crystal & space group & case & functional & computed band gap [eV] \\
\hline
ScMoN$_{3}$ & Cmcm, orthorhombic & lattice parameters set to YMoN$_{3}$ values & HSE06 & 1.4 \\
TiAg & Pm$\bar{3}$m, cubic & - & GW (G0W0@PBEsol) & 0.0 \\
Ba$_{2}$AuO$_{2}$F & R$\bar{3}$m, rhombohedral & - & optB86b-vdW & 2.3 \\
Ga$_{4}$GeSb$_{2}$Te & I$\bar{4}$2m, tetragonal & - & HISS+SOC & 0.9 \\
TaNi$_{2}$Si$_{2}$ & I4/mmm, tetragonal & at a pressure of 10 GPa & SCAN & 0.0 \\
Mg$_{4}$Pt$_{3}$AuAlGa & P1, triclinic & - & HSE06 & 0.0 \\
thortveitite-type YDS & - & (001) plane strained biaxially by -2% & HSE06 & 6.8 \\
TlHfS$_{2}$Cl & P2$_{1}$/m, monoclinic & - & GW (G0W0@HSE06) & 2.7 \\
KNaSrSn & F$\bar{4}$3m, cubic & - & TASK & 2.1 \\
CdMgSSe & Pmm2, orthorhombic & - & GW (G0W0@r2SCAN) & 3.0 \\
Ge$_{2}$S$_{3}$ & R$\bar{3}$, rhombohedral & -1% uniaxial deformation along [0001] & r2SCAN & 0.4 \\
ZnHg$_{3}$Se$_{4}$ & R3m, rhombohedral & - & HSE06 & 0.2 \\
MgB$_{2}$GeO$_{6}$ & R$\bar{3}$, rhombohedral & - & HSE06 & 6.6 \\
Cs$_{3}$TaS$_{2}$Se$_{2}$ & Fmm2, orthorhombic & (001) plane strained biaxially by +2% & HSE06 & 3.4 \\
HfNbCr$_{4}$ & F$\bar{4}$3m, cubic & - & HSE06 & 0.0 \\
CsK$_{3}$AuCl$_{3}$ & Pm$\bar{3}$m, cubic & (111) plane strained biaxially by +1.5% & HSE06 & 4.5 \\
trigonal silver fulminate (AgNCO) & - & - & PBE0 & 5.0 \\
BaBi5 & C2/m & - & HSE06 & 0.0 \\
Nb$_{4}$CP$_{2}$N & P$\bar{3}$m1, trigonal & - & HSE06 & 0.0 \\
Ca$_{2}$SeTe & R$\bar{3}$m, rhombohedral & - & r2SCAN & 2.0 \\
GeSi$_{10}$C & P3m1, trigonal & - & SG4 & 0.0 \\
Hf2ZnN & R-3m & +2.4% biaxial strain in the (0001) plane, other dimensions held & HSE06 & 0.0 \\
Co$_{4}$PtAl$_{5}$ & P4/mmm, tetragonal & applied [110]–[001] shear of +2.25% & HSE06 & 0.0 \\
Rb2Li2ZnCdSe4 & C222 & - & DD-PBE0 & 3.1 \\